Simulation summary

PBEsol run on ThZn4 (space group I4/mmm), (100) surface, 8.4 Å film finished: γ_surf = 1.49 J/m2
MVS run on Na2 P1 Se3 (space group Cmce, orthorhombic), nitrogen substitutional on phosphorus, 1 out of 4 finished: calculated widest gap in the density of states around E_F = 1.521 eV, calculated ε(lowest unoccupied) − ε(highest occupied) = 1.521 eV
PET-OMat-S (machine-learned potential) run on ordered CdSe0.75Te0.25 (space group Pc, monoclinic), antimony substitutional on selenium (site 1 of 3), 1 out of 12 finished: substitution energy E_sub = 1.81 eV
optB88-vdW run on ordered W0.5Mo0.5Te2 (space group Pmn21, orthorhombic), isolated sheet, 2-layer stack finished: work function Φ = 4.66 eV
r²SCAN run on H1 K1 Pd1 (space group Cmcm, orthorhombic) (remark: doubtful) finished: orientationally averaged effective hole mass (harmonic average) = 1.259 mₑ
WC run on (100)-oriented Al1 Au1 Nb1 surface (space group I4mm, tetragonal), 8.9 Å thick film finished: DOS near E_F (about ±0.2 eV) = 0.589 states/eV per atom
SG4 run on Mo2 Rh1 Ti3 (space group P4/mmm, tetragonal) finished: mean atomic volume = 15.0 A^3/atom
HSE06 run on Ag3PTe4 (space group Pmn21), (100) surface, 17.3 Å film finished: calculated band gap = 1.31 eV